{"formula": "Tb2MgGe3", "sg": "Pnma", "xc": "r2SCAN", "ρ [g/cm^3]": 6.98, "decomposition energy (negative if stable) [meV per atom]": 24, "density of states at the Fermi level [per eV per atom]": 0.16}
{"formula": "Ga4Sc4O11", "sg": "P1", "xc": "r2SCAN", "ρ [g/cm^3]": 5.25, "decomposition energy (negative if stable) [meV per atom]": 174, "cohesive energy [eV per atom]": 5.87}
{"formula": "Ni3LaGe2", "sg": "P6_3/mmc", "xc": "r2SCAN", "ρ [g/cm^3]": 7.88, "decomposition energy (negative if stable) [meV per atom]": 11, "cohesive energy [eV per atom]": 4.85, "density of states at the Fermi level [per eV per atom]": 0.58}
{"formula": "defect chalcopyrite cadmium selenogallate", "measured": "density 5.32 g/cm³ (defect chalcopyrite)", "xc": "r²SCAN+rVV10", "ρ [g/cm^3]": 5.28, "decomposition energy (negative if stable) [meV per atom]": -18, "cohesive energy [eV per atom]": 3.33}
{"formula": "Pt3Na2Ge", "sg": "R-3m", "xc": "r2SCAN", "ρ [g/cm^3]": 11.29, "decomposition energy (negative if stable) [meV per atom]": -55, "cohesive energy [eV per atom]": 4.39, "density of states at the Fermi level [per eV per atom]": 0.28}
{"formula": "Zn2SrO3", "sg": "Cmc2_1", "xc": "r2SCAN", "ρ [g/cm^3]": 5.21, "decomposition energy (negative if stable) [meV per atom]": 23, "cohesive energy [eV per atom]": 4.28}
{"formula": "GaPd2Pr", "sg": "Pnma", "xc": "r2SCAN", "ρ [g/cm^3]": 9.06, "decomposition energy (negative if stable) [meV per atom]": -20, "density of states at the Fermi level [per eV per atom]": 0.46}
{"formula": "SnCdAg2Te3S", "sg": "P1", "xc": "r2SCAN", "ρ [g/cm^3]": 5.70, "decomposition energy (negative if stable) [meV per atom]": 19, "cohesive energy [eV per atom]": 2.78}
{"formula": "NbHf2Te2", "sg": "I4/mmm", "xc": "r²SCAN+rVV10", "ρ [g/cm^3]": 9.75, "decomposition energy (negative if stable) [meV per atom]": -39, "cohesive energy [eV per atom]": 5.72, "density of states at the Fermi level [per eV per atom]": 0.43}
{"formula": "MgSc2O", "sg": "R-3m", "xc": "r²SCAN+rVV10", "ρ [g/cm^3]": 3.16, "decomposition energy (negative if stable) [meV per atom]": 54, "cohesive energy [eV per atom]": 4.88, "density of states at the Fermi level [per eV per atom]": 0.63}
{"formula": "In6PtK", "sg": "P4/mmm", "xc": "r2SCAN", "ρ [g/cm^3]": 7.23, "decomposition energy (negative if stable) [meV per atom]": 24, "cohesive energy [eV per atom]": 2.98, "density of states at the Fermi level [per eV per atom]": 0.33}
{"formula": "SnZnCu2Te2Se2", "sg": "C2", "xc": "r²SCAN+rVV10", "ρ [g/cm^3]": 5.91, "decomposition energy (negative if stable) [meV per atom]": 43, "cohesive energy [eV per atom]": 3.31}